Ti2Pt3 (space group Cmcm), (001) surface, 6.9 Å film | PBEsol | theoretical energy gap: 0.0 eV
RhSeI (space group P21/m), sheet, 1 layer | PBEsol+DMFT | theoretical energy gap: 1.2 eV